## zinc-blende SiGe (F-43m), interstitial W, an ordered alloy, charge +1, spin 1/2, about C3v symmetry, nucleus: Si with 4 Ge at 2.40 to 2.43 Å and 1 W at 2.52 Å, 2.52 Å from the atom with the most spin
PBEsol on HSE06 geometries results
remark: sensitive to the k-mesh; rough, as it's sensitive to the k-mesh; the isotropic part lacks core polarization
isotropic ²⁹Si hyperfine coupling a: 8.50 MHz
axial ²⁹Si hyperfine coupling b (A∥ = a + 2b): -0.68 MHz

## amorphous indium zinc oxide with an atomic In:Zn ratio of 5:1, O atom (bonded to 2 In and 1 Zn; 3.17 Å from the defect) at interstitial H (charge -1; as a hydroxyl; nearest metals Zn at 2.5 Å, Zn at 2.7 Å, In at 2.8 Å, In at 2.8 Å and In at 2.9 Å)
r²SCAN results
remark: such values missed their lab check; a learned potential made the glass; it may ionize in a larger cell; metals trap two of the electrons, and in HSE06 such forms are almost never as stable as charge +1
quadrupole coupling C_Q of ¹⁷O: 3.67 MHz
field-gradient asymmetry η: 0.36

## alpha-Ga2O3 (R-3c), Fe on Ga's site, charge +2, 3 unpaired electrons, no free-carrier scattering, 1e20 defects/cm³, averaged over directions
HSE06 (partly with r2SCAN force constants) + T-matrix and Boltzmann transport results
remark: the same calculation in r2SCAN missed its lab check on dopants that give free carriers; the defect's scattering is probably a little low; leaves out scattering by the defect's spin or reorientation
lattice thermal conductivity at 300 K (with only the defect's force-constant change): 13.3 W/(m K)

## hydroxylated hexagonal La2O3(0001), with 10.0 OH per nm², Zr atom (in C6H17N2OZr; bonded to 2 N and O, and to 2 O of the surface) of the adsorbed product of the step O-Zr(NEtMe)3* + H2O → O-Zr(NEtMe)2(OH)* + HNEtMe (earlier: Zr(NEtMe)4 binds at O-H and loses NEtMe as HNEtMe), coverage 0.83 per nm²
PBEsol ΔSCF on r2SCAN+rVV10 geometries results
remark: its lab check passed, but had no case like this; one of several forms of this termination; the surface is metastable, as it has a lower form; its calibration, in a metal, may not carry over; the product may have lower forms; a little less sure, as it converged slowly; less sure for a transition metal in a compound
core-level Zr 3d5/2 binding energy (from the vacuum level of the adsorbate-free surface, calibrated to one measured line): 184.08 eV

## amorphous indium gallium oxide with an atomic In:Ga ratio of 2:1, O atom (bonded to 3 In; 3.58 Å from the defect) at interstitial H (charge -1; as a hydroxyl; nearest metals Ga at 2.4 Å, In at 2.5 Å, In at 2.7 Å, In at 2.9 Å and In at 3.0 Å)
r²SCAN results
remark: not checked against measurements; a learned potential made the glass; the structure isn't a minimum in HSE06; it may ionize in a larger cell; metals trap two of the electrons, and in HSE06 such forms are almost never as stable as charge +1; without the cell's charged background, about 0.2 eV higher per unit of positive charge; with the core hole its sign may differ
initial-state O 1s binding-energy shift (relative to its element's mean in the defect-free film): -0.09 eV
initial-state O 1s binding-energy shift (relative to the same atom without the defect): 0.18 eV

## HfB2 (P6/mmm), Ir migration by the vacancy mechanism, on Hf's site, paired with a vacancy of Hf
optB86b-vdW on r2SCAN geometries results
remark: the same calculation in r2SCAN missed its lab check; may not be converged with the cell's size
activation energy of diffusion at a fixed vacancy concentration: 4.38 eV

## interstitial Zn in amorphous Ir₄₅Ta₅₅, starting positions at the largest voids, after relaxation, mean over sites
PBEsol on r2SCAN geometries results
remark: not checked against measurements; a learned potential made the glass
solution energy (against bulk Zn): 0.12 eV

## reaction Mo((CH3)3CN)2(CH3NCH2)(N(CH3)2)* → Mo((CH3)3CN)2(N(CH3)2)* + CH3NCH2* on Mo/Si-terminated tetragonal MoSi2(110)
harmonic transition-state theory on rev-vdW-DF2 results
remark: this method missed its lab check on barriers; the barrier may be too low, as DFT didn't follow the whole path
log10 of the forward rate constant in s⁻¹ (200 °C): 8.7
log10 of the forward rate constant in s⁻¹ (300 °C): 9.5
log10 of the forward rate constant in s⁻¹ (400 °C): 10.1
log10 of the backward rate constant in s⁻¹ (300 °C, per site at unit coverages): -3.2

## fluorinated monoclinic ZrO2(-111), with 18.0 F per nm², ligand transfer F* + SOCl2 → Cl* + SOFCl, which hands Cl to a top Zr atom (originally bonded to 5 F and 3 O), 1.33 nm² cell
RPBE//r2SCAN+rVV10 results
remark: r2SCAN+rVV10 missed its lab check on barriers; a lower path may exist; the barrier may be largely the molecule's release from another site; the saddle covers only part of the step; the saddle may be that of another motion; the starting site has a lower form; the surface is metastable, as it has a lower form
activation barrier (from the adsorbed state): 0.96 eV
transition-state energy (relative to the separated reactants): 1.28 eV

## a-In–Ga–Zn–O with cation ratio In:Ga:Zn = 2:1:2, Zn atom (neighbours O at 2.03, 2.04, 2.21 and 2.40 Å; H at 1.58 Å; nearest metal Zn at 2.68 Å; 1.58 Å from the defect) at two interstitial H from a split H2 (charge 0; as one H on metal and a hydroxyl; the metals nearest to either H are Zn at 1.6 Å, In at 2.7 Å, In at 2.8 Å, Zn at 2.8 Å and In at 3.1 Å)
LAK on r2SCAN geometries results
remark: such values missed their lab check; a learned potential made the glass
quadrupole coupling C_Q of ⁶⁷Zn: -31.1 MHz
field-gradient asymmetry η: 0.65

## β-Si₃N₄(0001) (F: 6.0 nm⁻², NH: 6.0 nm⁻²), etch step (*N)2(*NH)SiF + H2O(g) → (*N)(*NH)SiF(OH) + *NH (H2O breaking the Si-N back bond (to *N)), 1.50 nm² supercell
transition-state theory on HSE06-D3(BJ)//r2SCAN+rVV10 with a CCSD(T) cluster correction results
remark: r2SCAN+rVV10 missed its lab check on barriers
log10 of the rate of crossing the barrier in s⁻¹ (from the gas at 1 Torr, per free site, 25 °C): -24.6
log10 of the rate of crossing the barrier in s⁻¹ (from the gas at 1 Torr, per free site, 250 °C): -13.5
log10 of the rate of crossing the barrier in s⁻¹ (from the gas at 1 Torr, per free site, 600 °C): -7.4
log10 of the rate constant of crossing the barrier in s⁻¹ (from the adsorbed state, 25 °C): -20.5
log10 of the rate constant of crossing the barrier in s⁻¹ (from the adsorbed state, 250 °C): -7.3
log10 of the rate constant of crossing the barrier in s⁻¹ (from the adsorbed state, 600 °C): -0.2

## an O vacancy with added H near the interface of amorphous Hf0.5Zr0.5O2 on amorphous SiO2, 1.2 Å into the amorphous Hf0.5Zr0.5O2 from interface 1
TASK results
remark: one site in one model; a metastable level in HSE06; the passivant doesn't stay bonded at the defect; includes a wider rearrangement of the stack; the same calculation in HSE06 missed its lab check
transition level above valence band of amorphous Hf0.5Zr0.5O2 (+3/+2): 4.41 eV

## (001)Si/SiO₂ structure, added Sb atom (bonded to 3 O at 1.92 to 1.98 Å; 3.0 Å into the amorphous SiO2 from the interface) at a Si dangling bond (backed by three O) with Sb in place of the Si (charge 0; 3.0 Å into the amorphous SiO2 from the interface) in a stack
HSE results
remark: one small model of the interface
intrinsic-atomic-orbital (IAO) charge of Sb (ground state): 1.58 e

## wurtzite AlN (P6₃mc, hexagonal), point defect Se_N, charge 0, spin 1/2, about Cs symmetry, nucleus: Al with 4 N at 1.88 to 1.92 Å, 3.27 Å from the atom with the most spin
HSE results
remark: the isotropic part lacks core polarization
principal ²⁷Al hyperfine value (smallest in size): 44.0 MHz
principal ²⁷Al hyperfine value (middle in size): 44.1 MHz
principal ²⁷Al hyperfine value (largest in size): 48.2 MHz

## amorphous gallium zinc oxide with an atomic Ga:Zn ratio of 1:5, O atom (bonded to 1 Ga and 3 Zn at 1.84 to 2.07 Å), melt-quench model no. 4, without defects
r²SCAN results
remark: such values missed their lab check; a learned potential made the glass
quadrupole coupling C_Q of ¹⁷O: 2.99 MHz
field-gradient asymmetry η: 0.71

## TiO₂ (amorphous), reaction Ti-O + HCl → Ti-Cl + H-O of one molecule with one Ti-O bond, for the bond that gave the lowest TS in the search
PBE0-D3(BJ) on r2SCAN+rVV10 geometries results
remark: barely checked against measurements; a learned potential made the glass; probably about 0.2 eV too low, to judge by coupled cluster on molecules; the search is unsure in glasses with a metal; the molecule may have easier ways to react; the attacked bond doesn't fully break
activation barrier (from the molecule's lowest state beside the bond): 0.05 eV